First-principles data

We ran LAK on r2SCAN geometries on an In atom (bonded to 4 O; 3.66 Å from the defect) at interstitial H (charge +1; as a hydroxyl; nearest metals Zn at 2.4 Å, Zn at 2.5 Å, Zn at 2.7 Å, In at 3.1 Å and Ga at 3.4 Å) in amorphous InGaZnO4 of low density (5.53 g/cm³) (remark: such values missed their lab check, which had only other elements; a learned potential made the glass; includes a lasting rearrangement of the glass) and found that its indium-115 quadrupolar coupling C_Q is -248 MHz.